gaseous SnH(NH2), name: amidohydridotin by ωB97M-V//ωB97X-D3(BJ) (remark: not checked against measurements) => IP_vert 8.79 eV, AIE 8.49 eV, vertical first electron affinity 0.27 eV, electron affinity E(optimized neutral) − E(optimized anion) 0.49 eV, vertical detachment energy of the anion 0.67 eV
gaseous BMe(NH2)2, name: diamino(methyl)borane by r2SCAN-D4//ωB97X-D3(BJ) (remark: this method's mean absolute error is over its lab check's limit) => IP_vert 8.86 eV
gaseous Mg(O2CH), name: (formato)magnesium by CCSD(T)//ωB97X-D3(BJ) (remark: not checked against measurements) => IP_vert 7.10 eV, AIE 6.93 eV, vertical first electron affinity 0.92 eV, electron affinity E(optimized neutral) − E(optimized anion) 1.05 eV, vertical detachment energy of the anion 1.26 eV
gaseous Cu(dmap)2, name: bis(1-dimethylamino-2-propoxo)copper by PBE0-D3(BJ)//ωB97X-D3(BJ) (remark: not checked against measurements) => IP_vert 6.85 eV, AIE 6.48 eV, adiabatic EA with rearrangement of the anion 0.79 eV
gaseous SnCl4(PMe3), name: tetrachloro(trimethylphosphine)tin by ωB97M-V//ωB97X-D3(BJ) (remark: not checked against measurements) => IP_vert 9.66 eV, ionization energy (adiabatic, cation in loosely held pieces) 8.27 eV, vertical first electron affinity 0.70 eV, electron affinity E(optimized neutral) − E(optimized anion) 1.95 eV, vertical detachment energy of the anion 3.40 eV
gaseous InH2(NHtBu), name: (tert-butylamido)dihydridoindium by r2SCAN-D4//ωB97X-D3(BJ) (remark: not checked against measurements) => IP_vert 8.04 eV, AIE 7.44 eV, electron affinity E(optimized neutral) − E(optimized anion) 0.54 eV, vertical detachment energy of the anion 1.18 eV
gaseous OsO2Cl, name: chlorodioxoosmium by CCSD(T)//ωB97X-D3(BJ) (remark: not checked against measurements) => IP_vert 9.88 eV, AIE 9.78 eV, vertical first electron affinity 2.57 eV, electron affinity E(optimized neutral) − E(optimized anion) 2.82 eV, vertical detachment energy of the anion 2.95 eV
gaseous FeF(CO), name: carbonylfluoroiron by ωB97M-V//ωB97X-D3(BJ) (remark: not checked against measurements; not a one-electron transition, so may not be a spectrum's first strong band) => IP_vert 8.69 eV
gaseous HfMeCl3, name: trichloro(methyl)hafnium by PBE0-D3(BJ)//ωB97X-D3(BJ) (remark: not checked against measurements) => IP_vert 10.60 eV, AIE 9.69 eV, vertical first electron affinity 0.20 eV, electron affinity E(optimized neutral) − E(optimized anion) 0.75 eV, vertical detachment energy of the anion 1.89 eV
gaseous AgS, name: silver monosulfide by B2GP-PLYP-D3(BJ)//ωB97X-D3(BJ) (remark: not checked against measurements) => IP_vert 8.38 eV, AIE 8.34 eV, vertical first electron affinity 1.97 eV, electron affinity E(optimized neutral) − E(optimized anion) 1.98 eV, vertical detachment energy of the anion 1.99 eV
gaseous HC3N, name: cyanoacetylene by CCSD(T)//ωB97X-D3(BJ) => IP_vert 11.85 eV, AIE 11.62 eV, electron affinity E(optimized neutral) − E(optimized anion) 0.09 eV
gaseous TMCTS, name: 2,4,6,8-tetramethylcyclotetrasiloxane by B2GP-PLYP-D3(BJ)//ωB97X-D3(BJ) => IP_vert 10.25 eV, AIE 9.33 eV
gaseous ReO2H, name: hydridodioxorhenium by ωB97M-V//ωB97X-D3(BJ) (remark: not checked against measurements; the double hybrid and the other functionals disagree; a ground state's spin is unsure) => IP_vert 10.45 eV
gaseous TaCl5(CO), name: carbonylpentachlorotantalum by r2SCAN-D4//ωB97X-D3(BJ) (remark: not checked against measurements) => IP_vert 10.19 eV, AIE 9.89 eV, vertical first electron affinity 2.17 eV, electron affinity E(optimized neutral) − E(optimized anion) 2.83 eV, vertical detachment energy of the anion 3.20 eV
gaseous C2H5Cl, name: chloroethane by CCSD(T)//ωB97X-D3(BJ) => IP_vert 11.11 eV, AIE 10.92 eV
gaseous Mo(CO)2(N2), name: dicarbonyl(dinitrogen)molybdenum by ωB97M-V//ωB97X-D3(BJ) => IP_vert 7.54 eV
gaseous TeF2, name: tellurium difluoride by PBE0-D3(BJ)//ωB97X-D3(BJ) (remark: not checked against measurements) => IP_vert 9.27 eV, AIE 9.18 eV, vertical first electron affinity 0.81 eV, vertical detachment energy of the anion 3.06 eV
gaseous CoCl(OH), name: chloro(hydroxo)cobalt by PBE0-D3(BJ)//ωB97X-D3(BJ) (remark: not checked against measurements) => IP_vert 9.96 eV, AIE 9.80 eV, vertical first electron affinity 1.59 eV, electron affinity E(optimized neutral) − E(optimized anion) 1.79 eV, vertical detachment energy of the anion 1.99 eV
gaseous Si(CH2tBu)F3, name: trifluoro(neopentyl)silane by r2SCAN-D4//ωB97X-D3(BJ) (remark: not checked against measurements) => IP_vert 10.68 eV, ionization energy (adiabatic, cation in loosely held pieces) 9.50 eV
gaseous Zr(NEtMe)3, name: tris(ethylmethylamido)zirconium by ωB97M-V//ωB97X-D3(BJ) (remark: not checked against measurements) => IP_vert 5.16 eV, adiabatic IP (cation undergoes rearrangement) 4.74 eV
gaseous SnH2(tBu), name: (tert-butyl)dihydridotin by CCSD(T)//ωB97X-D3(BJ) (remark: not checked against measurements) => IP_vert 7.57 eV, AIE 6.88 eV, vertical first electron affinity 1.29 eV, electron affinity E(optimized neutral) − E(optimized anion) 1.89 eV, vertical detachment energy of the anion 2.27 eV
gaseous Si(NEtMe)(OMe)2, name: (ethylmethylamido)dimethoxosilicon by PBE0-D3(BJ)//ωB97X-D3(BJ) (remark: not checked against measurements) => IP_vert 7.10 eV, AIE 5.64 eV, vertical first electron affinity 0.30 eV, electron affinity E(optimized neutral) − E(optimized anion) 1.18 eV, vertical detachment energy of the anion 1.98 eV
gaseous CrO2H(OiPr), name: hydrido(isopropoxo)dioxochromium by ωB97M-V//ωB97X-D3(BJ) (remark: not checked against measurements; the double hybrid and the other functionals disagree) => IP_vert 11.16 eV, adiabatic IP (cation undergoes rearrangement) 7.28 eV, vertical first electron affinity 2.16 eV, electron affinity E(optimized neutral) − E(optimized anion) 2.80 eV, vertical detachment energy of the anion 3.41 eV
gaseous GaMe2(NMe2), name: (dimethylamido)dimethylgallium by PBE0-D3(BJ)//ωB97X-D3(BJ) => IP_vert 7.74 eV